First-principles data

Calculations on a single Ru adatom on Cu(111) with 0.25 ML Sb substituted into the top layer with RPBE (remark: the same calculation in r2SCAN+rVV10 missed its lab check on metal adatoms; the adatom is metastable, as it's lower once it enters or rearranges the surface; the added element's arrangement is assumed) yield an adsorption energy from the free atom (negative if bound) of -3.065 eV.

With DFT (PBEsol), we obtain for a single W adatom on one layer of pseudomorphic Pt on Ru(0001) (remark: the same calculation in r2SCAN+rVV10 missed its lab check on metal adatoms; the added element's arrangement is assumed) an adsorption energy from the free atom (negative if bound) of -5.258 eV.